Computed values

Crystal; Space group; System; lab value; Theory; Result
V2TiO4; P-3m1, #164; -; -; r²SCAN+U; "ρ 4.35 g/cc; energy relative to competing phases 111 meV per atom"
ZrTcZn4; F-43m; -; -; DFT (r2SCAN); "ρ 8.56 g/cc; energy relative to competing phases -56 meV per atom; cohesive energy of the solid 3.30 eV/atom; N(E_F) 0.46 per eV per atom"
AlMgCuTe3; P222_1, #17; -; -; r²SCAN+rVV10; "ρ 4.75 g/cc; energy relative to competing phases 13 meV per atom; cohesive energy of the solid 3.46 eV/atom"
TiZr2N4; P2_1/m, #11; -; -; DFT (r2SCAN); "ρ 6.14 g/cc; energy relative to competing phases 46 meV per atom; cohesive energy of the solid 6.76 eV/atom"
ScLaC2; Pnma, #62; -; -; r²SCAN+rVV10; "ρ 5.61 g/cc; energy relative to competing phases 116 meV per atom; cohesive energy of the solid 6.32 eV/atom; N(E_F) 0.15 per eV per atom"
InAlSe2; I4/mcm; -; -; r²SCAN+rVV10; "ρ 4.91 g/cc; energy relative to competing phases 50 meV per atom; cohesive energy of the solid 3.73 eV/atom"
TaMoO; P21; -; -; DFT (r2SCAN); "ρ 11.68 g/cc; energy relative to competing phases 129 meV per atom; cohesive energy of the solid 6.89 eV/atom; N(E_F) 0.39 per eV per atom"
TaPmBr8; P-1, #2; -; -; r²SCAN+rVV10; "ρ 4.81 g/cc; energy relative to competing phases 22 meV per atom"
MnW4Si2; I4/mcm, #140; -; -; DFT (r2SCAN); "ρ 14.18 g/cc; cohesive energy of the solid 6.43 eV/atom; N(E_F) 0.541 per eV per atom"
NbCrYO6; P4/nmm, #129; -; -; r²SCAN+U; "ρ 5.04 g/cc; energy relative to competing phases 334 meV per atom; N(E_F) 0.14 per eV per atom"
Ti2VCoZnSi; P4/nmm; -; -; DFT (r2SCAN); "ρ 5.93 g/cc; energy relative to competing phases 194 meV per atom; cohesive energy of the solid 4.49 eV/atom; N(E_F) 0.66 per eV per atom"
ScGaAl2O6; R3; -; -; DFT (r2SCAN); "ρ 4.61 g/cc; energy relative to competing phases 50 meV per atom; cohesive energy of the solid 6.20 eV/atom"
TaZrB2; Pmn2_1, #31; non-spin-polarized; -; DFT (r2SCAN); "ρ 9.91 g/cc; cohesive energy of the solid 7.31 eV/atom; N(E_F) 0.304 per eV per atom"
Ta4B3; Pmmm, #47; -; -; DFT (r2SCAN); "ρ 14.72 g/cc; energy relative to competing phases 29 meV per atom; cohesive energy of the solid 7.95 eV/atom; N(E_F) 0.20 per eV per atom"
SnPd2; Pnma, #62; -; density = 11.08 g/cm³ (paolovite, calculated from cell, X-ray); DFT (r2SCAN); "ρ 10.92 g/cc; energy relative to competing phases -12 meV per atom; cohesive energy of the solid 4.35 eV/atom; N(E_F) 0.36 per eV per atom"
NiPd11Tl4H3; Pmmm; -; -; DFT (r2SCAN); "ρ 12.73 g/cc; energy relative to competing phases 42 meV per atom; N(E_F) 0.22 per eV per atom"
Cu5Co3; R-3m, #166; -; -; DFT (r2SCAN); "ρ 9.18 g/cc; energy relative to competing phases 40 meV per atom; cohesive energy of the solid 4.17 eV/atom; N(E_F) 0.50 per eV per atom"
Ba3CS; P-1, #2; -; -; DFT (r2SCAN); "ρ 3.75 g/cc; energy relative to competing phases 17 meV per atom; cohesive energy of the solid 4.34 eV/atom; N(E_F) 0.32 per eV per atom"
YRhTiO5; Pbam; -; -; DFT (r2SCAN); "ρ 5.89 g/cc; energy relative to competing phases 110 meV per atom; cohesive energy of the solid 6.24 eV/atom"
Ru6VTi2Ge3; I4/mmm, #139; -; -; DFT (PBEsol); "ρ 9.99 g/cc; energy relative to competing phases -1 meV per atom; N(E_F) 0.23 per eV per atom"
Ga2Te; C2/m, #12; -; -; r²SCAN+rVV10; "ρ 5.49 g/cc; energy relative to competing phases 31 meV per atom; cohesive energy of the solid 3.10 eV/atom; N(E_F) 0.11 per eV per atom"
AuCuGeSe3; I222, #23; -; -; r²SCAN+rVV10; "ρ 6.95 g/cc; energy relative to competing phases 78 meV per atom; cohesive energy of the solid 3.52 eV/atom; N(E_F) 0.05 per eV per atom"
TcLaK14Si4O20; I-4, #82; -; -; DFT (r2SCAN); "ρ 2.97 g/cc; energy relative to competing phases 61 meV per atom; cohesive energy of the solid 4.73 eV/atom"
Ga7C; P-1; -; -; DFT (r2SCAN); "ρ 5.57 g/cc; energy relative to competing phases 39 meV per atom; cohesive energy of the solid 3.40 eV/atom; N(E_F) 0.16 per eV per atom"
Fe8NbZr2Y; P-4m2, #115; -; -; r²SCAN+rVV10; "ρ 7.57 g/cc; energy relative to competing phases 35 meV per atom; cohesive energy of the solid 5.29 eV/atom; N(E_F) 0.66 per eV per atom"
Al2ZrS5; I-4; -; -; r²SCAN+rVV10; "ρ 3.12 g/cc; energy relative to competing phases 54 meV per atom; cohesive energy of the solid 5.01 eV/atom"
Sc5C2; C2/m, #12; -; -; DFT (r2SCAN); "ρ 3.14 g/cc; energy relative to competing phases 19 meV per atom; cohesive energy of the solid 5.53 eV/atom; N(E_F) 0.66 per eV per atom"
IrYB; Pbca, #61; -; -; DFT (r2SCAN); "ρ 9.41 g/cc; energy relative to competing phases -1 meV per atom; cohesive energy of the solid 6.64 eV/atom; N(E_F) 0.21 per eV per atom"
Ti2SrH6; Cmcm, #63; -; -; DFT (r2SCAN); "ρ 2.38 g/cc; energy relative to competing phases 273 meV per atom; cohesive energy of the solid 3.11 eV/atom"
Ca2NiAg; C2/m; -; -; DFT (r2SCAN); "ρ 4.00 g/cc; energy relative to competing phases 6 meV per atom; cohesive energy of the solid 3.13 eV/atom; N(E_F) 0.60 per eV per atom"
CrAs; P4/nmm, #129; -; CrAs (B31 (MnP type), Pnma): density = 6.81 g/cm³; r²SCAN+rVV10; "ρ 6.39 g/cc; cohesive energy of the solid 3.70 eV/atom; N(E_F) 0.319 per eV per atom"
Rh2FeCuO5; P6_3/mmc, #194; -; -; r²SCAN+U; "ρ 6.63 g/cc; energy relative to competing phases 19 meV per atom"